First-principles data

| crystal | space group | method | result |
|---|---|---|---|
| CsNbI₅Cl | P1, No. 1 | evGW0@r²SCAN | calculated smallest direct gap 1.962 eV |
| BaMn₂O₈ | P3̄m1, No. 164 | rVV10 | volume 16 Å³/atom |